{"formula": "Zn2SnO4", "sg": "P4122", "case": "interstitial Ar", "xc": "r²SCAN", "Bader charge of the Ar atom (defect charge 0) [e]": -0.03}
{"formula": "β-trisilicon tetranitride", "sg": "P6₃/m", "case": "substitutional palladium on the silicon site (Pd_Si), charge -3, spin 1/2, about C1 symmetry, nucleus: Si with 4 N at 1.65 to 1.77 Å, 3.22 Å from the atom with the most spin", "xc": "HSE06", "remark": "the isotropic part lacks core polarization", "isotropic ²⁹Si hyperfine coupling a [MHz]": 7.50, "axial ²⁹Si hyperfine coupling b (A∥ = a + 2b) [MHz]": -1.07}
{"formula": "gaseous Sn(OtBu)3", "case": "name: tris(tert-butoxo)tin", "xc": "G0W0@ωB97X-D3(BJ)//ωB97X-D3(BJ)", "remark": "not checked against measurements", "binding energy of occupied level 1 (counted from the highest, with levels of like energy grouped) [eV]": 8.2, "binding energy of occupied level 2 (counted from the highest, with levels of like energy grouped) [eV]": 9.7, "binding energy of occupied level 3 (counted from the highest, with levels of like energy grouped) [eV]": 10.0, "binding energy of occupied level 4 (counted from the highest, with levels of like energy grouped) [eV]": 10.4, "binding energy of occupied level 5 (counted from the highest, with levels of like energy grouped) [eV]": 10.5, "binding energy of occupied level 6 (counted from the highest, with levels of like energy grouped) [eV]": 10.8}
{"formula": "MgCp2 adsorbed on bare TiN(111), ending in Ti", "case": "coverage 1.08 per nm², intact", "xc": "rev-vdW-DF2", "remark": "the same calculation in r2SCAN+rVV10 missed its lab check; partly dissociated, with a bond stretched by over 18%; at best metastable, as a reacted form is lower in r2SCAN+rVV10", "adsorption energy (negative if bound) [eV]": -4.13}